DFT results

Hf1 S4 Sb1 (space group C2/m, no. 12) by rev-vdW-DF2 => theoretical band gap 0.0 eV
Cu4 Mo1 Ta1 Ti6 (space group I4/mmm, no. 139) by HSE06 => theoretical band gap 0.0 eV
Al2 Pt4 Ru1 (space group I4mm, no. 107) by r2SCAN+SOC => theoretical band gap 0.0 eV
La2H4BrCl (space group P2/m) by rev-vdW-DF2 => theoretical band gap 2.3 eV
(100)-oriented Ag1 Au1 Sc1 surface (space group P4/nmm, no. 129), 7.0 Å thick film by HSE06 => theoretical band gap 0.0 eV
FeIrCo4 (space group Pmmm), (110) surface, 4.1 Å film by HSEsol (remark: not the ground state) => theoretical band gap 0.0 eV
Cr1 Ra1 S2, thin (001)-oriented layer, ~9 Å thick, indexed on the ordered crystal's axes by r2SCAN => theoretical band gap 0.0 eV
(311)-oriented Ta1 W1 surface (space group Fd-3m, no. 227), 3.9 Å thick film by r2SCAN+rVV10 => theoretical band gap 0.0 eV